## ordered Cs0.5Rb0.5TlBi2O4 [No. 5]
PBE results
remark: doubtful
harmonic mean of the directional hole effective masses: 2.019 m_0

## ordered WTe0.75S0.25Se [No. 6]
r²SCAN+rVV10 results
harmonic mean of the directional hole effective masses: 1.023 m_0
alloy formation enthalpy from the Pm parent compounds WSSe and WTeSe: -2.212 meV atom⁻¹

## r-BN [R3m], sheet, 1 layer
r²SCAN+rVV10 results
harmonic mean of the directional hole effective masses: 0.651 m_0

## ordered Ga0.4In0.2Al0.4N [No. 8]
r2SCAN results
remark: doubtful
harmonic mean of the directional hole effective masses: 0.807 m_0

## GaBP2 [P3m1]
WC results
harmonic mean of the directional hole effective masses: 0.324 m_0

## ordered Sn0.75Si0.25O2 [No. 5]
mBJ results
harmonic mean of the directional hole effective masses: 2.671 m_0

## La2InScO6 [No. 146]
optB88-vdW results
harmonic mean of the directional hole effective masses: 1.957 m_0

## CdZn2SSe2 [Cm]
GLLB-SC results
harmonic mean of the directional hole effective masses: 0.316 m_0